We ran PET-OMat-S (machine-learned potential) on monoclinic Ag2 Au6 Mn1 in C2/m, No. 12 (-1.2% equibiaxial strain in (100)) and found that its volume per atom is 17 Å³ per atom.
When tetragonal Al1 Co2 Ta2 in P4/mbm, No. 127 (-1.5% equibiaxial strain in (001)) is calculated with DFT (LDA), the volume per atom is 14 Å³ per atom.
When monoclinic Ag1 In2 Ni1 in P21/m, No. 11 is calculated with DFT-PBEsol (remark: without LO-TO splitting), the top zone-centre optical mode is 193 cm⁻¹.
When orthorhombic Ba3 Ge2 O8 Sr1 in Amm2, No. 38 ([100], [010] shear strain component = +4.5%) is calculated with rigid-ion Morse (force field), the strain energy is 3.222 meV/atom and the shear component of the stress tensor is 1.615 GPa.